{"compound": "Sr4SnN4", "space_group": "P-1", "system": "(-113) surface", "method": "r2SCAN+rVV10", "surface energy [J/m2]": 0.93}
{"compound": "Hf3Pd4As4(10-1) surface", "space_group": "Pm, monoclinic", "method": "r2SCAN meta-GGA", "surface energy [J/m2]": 1.14}
{"compound": "Ag2InBS4(100) surface", "space_group": "I-4, tetragonal", "method": "r2SCAN meta-GGA", "surface energy [J/m2]": 0.69}
{"compound": "ScGe2(061) surface", "space_group": "Cmcm, orthorhombic", "method": "r2SCAN+rVV10", "surface energy [J/m2]": 1.21}
{"compound": "Nb5Si3B(0001) surface", "space_group": "P6_3/mcm, hexagonal", "method": "r2SCAN meta-GGA", "surface energy [J/m2]": 2.43}
{"compound": "Y5Ag2Si2(100) surface", "space_group": "Cmce, orthorhombic", "method": "r2SCAN meta-GGA", "surface energy [J/m2]": 1.06}
{"compound": "Hg4CdSe5(110) surface", "space_group": "I-4, tetragonal", "method": "r2SCAN meta-GGA", "surface energy [J/m2]": 0.26}
{"compound": "LiGaSe2(120) surface", "space_group": "Pna2_1, orthorhombic", "method": "r2SCAN+rVV10", "surface energy [J/m2]": 0.53}
{"compound": "CeNi2As2(101) surface", "space_group": "P4/nmm, tetragonal", "method": "r2SCAN meta-GGA", "surface energy [J/m2]": 1.10}
{"compound": "CaPtAl(101) surface", "space_group": "Pnma, orthorhombic", "method": "r2SCAN meta-GGA", "surface energy [J/m2]": 0.84}
{"compound": "half-Heusler HoPtSb(100) surface", "method": "r2SCAN meta-GGA", "remark": "may be polar", "surface energy [J/m2]": 1.33}
{"compound": "ZrVMo(103) surface", "space_group": "Imma, orthorhombic", "method": "r2SCAN meta-GGA", "surface energy [J/m2]": 2.40}